Simulation summary

At the transition-state theory on ωB97M-V//r2SCAN+rVV10 level, PCl3 adsorbed on a-Al$_2$O$_3$ (7.2 OH/nm²) (1.11 nm² supercell) (remark: not checked against measurements; includes a surface proton's move; one patch of a glass that a learned potential made; the slab has a lower form) shows an Arrhenius activation energy for molecular desorption (250 °C) of 0.64 eV, a log10 of the rate constant for non-dissociative desorption in s⁻¹ at 150 °C of 9.2, a log10 of the rate constant for non-dissociative desorption in s⁻¹ at 250 °C of 10.7, a log10 of the rate constant for non-dissociative desorption in s⁻¹ at 350 °C of 11.7 and a log10 of the rate constant for non-dissociative desorption in s⁻¹ at 450 °C of 12.4.
At the r2SCAN level, nickel monoaluminide (Pm$\bar{3}$m, cubic) (under (112)[$\bar{1}$$\bar{1}$1] shear, all other stress components relaxed) shows a strain perpendicular to the slip plane at a shear strain of 21% of 4.9 %, a strain perpendicular to the slip plane at a shear strain of 24.5% of 5.5 %, a strain perpendicular to the slip plane at a shear strain of 28% of 6.0 %, a strain perpendicular to the slip plane at a shear strain of 31.5% of 6.4 %, a strain perpendicular to the slip plane at a shear strain of 35% of 6.5 % and a strain perpendicular to the slip plane at a shear strain of 38.5% of 6.3 %.
According to r2SCAN on r2SCAN+rVV10 geometries, a Br atom (bonded to Ti of the surface) of reacted HBr (split into Br (on Ti) and H (on Si and Ti)) on clean C54 TiSi$_2$(001) surface (surface coverage 0.64 nm⁻²) (remark: the thin slab distorts; the surface is metastable, as it has a lower form; other products may be lower) has a Bader atomic charge q(Br) in the electronic ground state of -0.61 e, a Bader charge of Br with the core hole (hole charge included) of 0.00 e and an adsorbate's uptake of Bader electrons in response to core ionisation (overstates the charge transfer) of 0.39.
According to r2SCAN+rVV10, MoCl5 adsorbed on Ru(0001) at full monolayer H* coverage on fcc sites (1.01 nm² supercell) (remark: crowded by its periodic images; the adsorbed molecule is an ion) has a shortest adsorbate–surface Cl–Ru distance (Cl of the adsorbate, Ru of the surface) of 3.06 Å, a maximum Mo-Cl bond elongation upon adsorption of 5 % and a net Bader charge on the adsorbed molecule of -0.41 e.
At the transition-state theory on optB88-vdW//r2SCAN+rVV10 level, the reaction F* + BuSH → SBu* + HF (BuSH = butanethiol) on amorphous Si$_3$N$_4$ bearing 4.3 fluorine atoms and 4.3 NH groups per square nanometer (surface cell area 1.16 nm², p = 10 Pa) (remark: r2SCAN+rVV10 missed its lab check on sticking probabilities; its edge-sharing tetrahedra may be unusually reactive; one patch of a glass that a learned potential made; the slab has a lower form) shows an Arrhenius activation energy for reaction from the adsorbed state (250 °C) of 1.74 eV, a common logarithm of the forward reaction rate coefficient (per second, from the adsorbed state) at 250 °C of -5.5, a log10 k$_r$ (reverse reaction, k$_r$ in s⁻¹) at 250 °C of 5.0 and a log10 of the reaction probability at 250 °C of -15.3.
At the rev-vdW-DF2 on r2SCAN+rVV10 geometries level, single Li atom on freestanding monolayer 1H-MoSe$_2$ with an O_Se substitutional defect in the upper face (remark: the same calculation in r2SCAN+rVV10 missed its lab check) shows an E$_b$ at the lowest-energy site, relative to the free atom (positive = bound) of 1.97 eV, an energy at the penetration transition state, referenced to the free atom of 1.91 eV, an energy relative to an adatom on the pristine sheet at its deepest site of -0.57 eV and a transition-state energy for passing through the sheet, relative to an adatom on the pristine sheet of 3.31 eV.
According to scalar-relativistic r2SCAN, the oxygen–bismuth neutral-atom pair in isolation (positive sign corresponds to δ+ on Bi, lowest electronic state obtained) has a dipole moment function μ(R) at R = 1.1 Å of -2.48 D, a dipole moment function μ(R) at R = 1.2 Å of -1.13 D, a dipole moment function μ(R) at R = 1.3 Å of -0.05 D, a dipole moment function μ(R) at R = 1.4 Å of 0.84 D, a dipole moment function μ(R) at R = 1.5 Å of 1.61 D and a dipole moment function μ(R) at R = 1.6 Å of 2.27 D.
At the r2SCAN level, an O atom (bonded to 1 In and 3 Zn; 3.27 Å from the defect) at an O vacancy holding one H (charge -1; as H on metal; the missing O was bonded to 2 Ga and 2 Zn; nearest metals Ga at 1.3 Å, Zn at 1.8 Å, Zn at 2.0 Å, Zn at 3.1 Å and Ga at 3.6 Å) in a-In–Ga–Zn–O with cation ratio In:Ga:Zn = 1:3:6 (remark: not checked against measurements; a learned potential made the glass; metals trap two of the electrons, and in HSE06 such forms are almost never as stable as charge +1; includes a lasting rearrangement of the glass; without the cell's charged background, about 0.2 eV higher per unit of positive charge; with the core hole its sign may differ) shows an O 1s BE shift (initial state only) vs. mean O BE of the defect-free film of 0.55 eV and an initial-state O 1s core-level binding energy shift relative to the same atom in the defect-free structure of -0.17 eV.
At the transition-state theory on HSE06-D3(BJ)//r2SCAN+rVV10 level, the reaction O-H* + MoO2Cl2 → O-MoO2Cl* + HCl at a full inhibitor layer of (diethylamino)trimethylsilane (bound by SiMe3(NEt2) + H* → SiC3H9* + C4H11N; 2.8 per nm²), less one molecule per cell, on a-SiO$_2$ (4.1 OH/nm²) (surface cell area 1.45 nm², p = 10 Pa) (remark: not checked against measurements; one patch of a glass that a learned potential made; the slab has a lower form; with estimated vibrations) shows an Arrhenius activation energy for reaction from the adsorbed state (400 °C) of 0.83 eV, a common logarithm of the forward reaction rate coefficient (per second, from the adsorbed state) at 400 °C of 7.0, a log10 k$_r$ (reverse reaction, k$_r$ in s⁻¹) at 400 °C of 8.5, a −k$_B$ d ln k$_{des}$/d(1/T) of the gaseous product at 400 °C of 0.38 eV, a common logarithm of k$_{des}$ in s⁻¹ for the volatile product at 400 °C of 12.3 and a log10 of the reaction probability at 400 °C of -5.7.
At the optB88-vdW//rev-vdW-DF2 level, the reaction Al(C2H5)3Cl* → Al(C2H5)2Cl* + C2H5* on Al/Sc-terminated Al3Sc(111) (remark: this method puts whole depositions too far uphill) shows a Δ$_r$E for separately adsorbed species of -0.63 eV.
According to ωB97M-V//ωB97X-D3(BJ), gaseous InF(OH) (name: fluoro(hydroxo)indium) has a ΔE for cation relaxation from the neutral equilibrium structure of -1.03 eV and an anion energy change on optimisation from the neutral molecule's geometry of -0.49 eV.
According to ωB97M-V//r2SCAN+rVV10, the reaction Hf* + 4 Cl* + 2 Hhfac(g) → Hf vacancy + HfCl2(hfac)2(g) + 2 HCl(g) at a top Hf atom (originally bonded to 4 O and 3 Cl) on Cl-terminated ($\bar{1}$11) surface of monoclinic HfO$_2$ with 9.2 Cl atoms per nm² (1.31 nm² surface cell) (remark: r2SCAN+rVV10 missed its lab check on which materials etch; includes the strain of a crowded layer; may include a rearrangement of the surface) has a net reaction energy per atom removed of 0.81 eV.
At the HSE06 on r2SCAN geometries level, an O atom (bonded to 2 Ga and 1 Zn; 2.82 Å from the defect) (the lower in coupling of 2 such) at an O vacancy (charge 0; the missing O was bonded to 1 In, 1 Ga and 1 Zn; nearest metals Ga at 1.5 Å, In at 1.9 Å, Zn at 2.2 Å, Ga at 3.3 Å and Ga at 3.4 Å) in a-InGaZnO$_4$ at a low density of 4.75 g/cm³ (remark: such values missed their lab check; a learned potential made the glass) shows an electric quadrupole coupling constant C_Q of the O-17 nucleus of -4.34 MHz.
According to PBEsol on HSE06 geometries, a Cl$_{\mathrm{C}}$-v$_{\mathrm{C}}$ pair in 4H-carborundum (P6$_3$mc, hexagonal) (4H polytype, charge +2, spin 1/2, on the quasi-cubic site of C and the quasi-cubic site of C, about C1 symmetry, nucleus: C with 4 Si at 1.87 to 1.89 Å, 1.87 Å from the atom with the most spin, mean of 2 alike) has an isotropic HFCC for ¹³C of 22.0 MHz, an anisotropic ¹³C HFC A$_{aniso}$ (A∥ = A$_{iso}$ + 2A_aniso) of 4.85 MHz and a net spin within the atom's Voronoi cell of 0.052 electrons.
According to HSE06 on r2SCAN geometries, an In atom (bonded to 6 O at 2.09 to 2.30 Å) in a-In-Ga-O (cation ratio In:Ga = 3:1) (quenched structure 3, no defects) (remark: such values missed their lab check, which had only other elements; a learned potential made the glass) has a ¹¹⁵In C_Q of 171 MHz.
At the rev-vdW-DF2 level, an adlayer of NiCp on Si-terminated NiSi2(111) (1.15 nm² cell) (remark: not checked against measurements; lies above a mixture of thinner and denser layers in rev-vdW-DF2) shows an adsorbate formation energy averaged over the layer, 4.3 nm⁻², with chemical potentials set by Ni(s), CH$_4$(g) and H$_2$(g) of 5.60 eV.
At the rev-vdW-DF2 level, WCl$_5$ on clean RuAl(110) (molecular adsorption, coverage 1.00 nm⁻²) (remark: at best metastable, as a reacted form is lower in r2SCAN+rVV10) shows a closest bonding distance of adsorbate W to surface Al of 2.56 Å.
According to r2SCAN-D4/SMD//B3LYP-D4, OH⁻-induced Si–Si bond breaking in water at a SiH$_2$-Si edge position of the H-passivated Si10 cage mimicking Si(100) (1 M etchant, 3 more waters treated explicitly, associative channel) (remark: this method missed its lab check) has a relative free energy of the product complex (PC) at 25 °C, with the sum of the isolated reactants set to zero of -45.3 kJ mol⁻¹.
At the optB88-vdW on rev-vdW-DF2 geometries level, an ordered monolayer of the phosphonic acid C6H7O3P (R-PO(OH)2 → RPO3H* + ½ H2, R = phenyl) on clean Mo(110) (4.09 molecules/nm², 2 per cell) (remark: not checked against measurements; noisy by about 0.05 eV) shows a surface work function prior to functionalisation of 4.85 eV.
At the r2SCAN level, a Si dangling bond (backed by two Si and one Ge) with added H near the interface of SiO2 on Si0.75Ge0.25(110) strained to Si (0.9 Å from interface 2 on the Si$_{0.75}$Ge$_{0.25}$ side) (remark: one site in one model; shallow levels aren't counted; a lower structure may be missing) shows a defect charge q stable over the whole Si$_{0.75}$Ge$_{0.25}$ bandgap of 0.00 e.
At the r2SCAN-D4//ωB97X-D3(BJ) level, the gas-phase dissociation GeEt2 → GeEt + C2H5 (remark: not checked against measurements) shows a BDE(0 K) of 2.33 eV.
At the HSE06 level, a F$_{\mathrm{O}}$-v$_{\mathrm{Ga}}$ pair in monoclinic gallia (energetically preferred configuration in each charge state) (remark: not checked against measurements) shows a defect relaxation volume for q = 0 of -0.8 Å³.
At the r2SCAN+rVV10 level, w-GaN:La with La at 16.7% of cation sites ((0001) film, +1% biaxial strain, Ga$_{40}$La$_8$N$_{48}$ SQS cell, homogeneous polarization switching via the h-BN-like structure) shows an average anion displacement relative to the cations of 1.238 Å and an effective anion charge averaged over the switching path of -3.01 e.
At the PBEsol level, lead-doped HfO$_2$, monoclinic P21/c polymorph, 6.25% cation-site substitution, 3.12% of O sites vacant as compensation (fully relaxed, single Hf$_{30}$Pb$_2$O$_{62}$ SQS) (remark: not checked against measurements) shows a shortest edge length of the pseudo-cubic unit cell of 5.101 Å, a b$_{pc}$ (a$_{pc}$ ≤ b$_{pc}$ ≤ c$_{pc}$) of 5.175 Å and a long-axis lattice parameter of the pseudocubic cell of 5.305 Å.
At the B2GP-PLYP-D3(BJ)//ωB97X-D3(BJ) level, gaseous Ru(CO)2(NH3) (name: amminedicarbonylruthenium) (remark: not checked against measurements) shows a vertical ionization potential of 7.10 eV, an AIE of 7.03 eV, an electron affinity at the fixed neutral geometry of 0.45 eV, an adiabatic electron affinity of 0.66 eV and an anion vertical detachment energy of 0.76 eV.
According to r2SCAN with semicore states, a Ga atom (bonded to 4 O at 1.80 to 1.91 Å) (the higher in coupling of 2 such) in a-In-Ga-O (cation ratio In:Ga = 1:1) (quenched structure 1, no defects) (remark: such values missed their lab check; a learned potential made the glass) has a nuclear quadrupole coupling constant C_Q of ⁷¹Ga of -18.1 MHz.
According to HSE06, C$_{\mathrm{O}}$ in rutile (titania) (remark: this charge state isn't settled) has a nearest-neighbor C-O distance (charge state +6) of 1.26 Å, a magnitude of the C displacement from its lattice site for defect charge +6 of 2.21 Å, a nearest-neighbor C-Ti distance (charge state -2) of 1.88 Å and a magnitude of the C displacement from its lattice site for defect charge -2 of 0.02 Å.
At the PBEsol + non-self-consistent spin-orbit coupling on rescaled r2SCAN geometries level, a freestanding 0.64 nm thick membrane with (001) surface orientation, made of rhodium monosilicide (Pnma, orthorhombic) (slab of 8 atomic layers cleaved to leave Si 0.93 Å above the underlying Rh plane on each face) shows a N(E$_F$) of 0.539 states/(eV atom).
At the r2SCAN ΔSCF on r2SCAN+rVV10 geometries level, an N atom (in C6H18N3Sn; bonded to 2 C and Sn, and to Si of the surface; one of 2 alike) of reacted Sn(NMe2)4 (split into C6H18N3Sn (on Co and Si) and C2H6N (on Si)) on adsorbate-free CoSi$_2$(111) cut to expose an intact Si-Co-Si sandwich layer (surface coverage 0.91 nm⁻²) (remark: its lab check passed, but had no case like this; other products may be lower) shows a N 1s core-level binding energy (CLBE, Fermi-level reference, aligned to one measured peak) of 398.86 eV.
According to r2SCAN-D4//ωB97X-D3(BJ), the electron-impact fragmentation of Al(NCO)$_2$ gas into the positive ion Al(NCO)⁺ and the negative ion NCO⁻ (remark: not checked against measurements) has a thermochemical threshold E$_{th}$(0 K) of 8.95 eV.
At the r2SCAN on HSE06 geometries level, Fe$_{\mathrm{In}}$ in bixbyite indium sesquioxide (charge +1, spin 2, on the In site with 6 O at a mean 2.19 Å, about C2 symmetry, nucleus: O with 3 In at 2.14 to 2.22 Å and 1 Fe at 2.15 Å, 2.15 Å from the atom with the most spin, mean of 2 alike) (remark: in a test radical the isotropic part was over 25% off the all-electron value) shows an isotropic ¹⁷O hyperfine constant A$_{iso}$ of -17.4 MHz and an electron–nuclear dipolar coupling constant T for ¹⁷O (A∥ = A$_{iso}$ + 2T) of -5.16 MHz.
At the RPBE on rescaled r2SCAN geometries level, the H-N pair (interstitial H and interstitial N) in Al (Fm-3m) (108-site supercell, 2.30 Å apart, sharing 2 host neighbours, H beside 4 Al, N beside 4 Al) (remark: not checked against measurements; takes r2SCAN's k-mesh correction, which is too large for this functional) shows an E$_{bind}$ (> 0 attractive, < 0 repulsive) of 0.118 eV.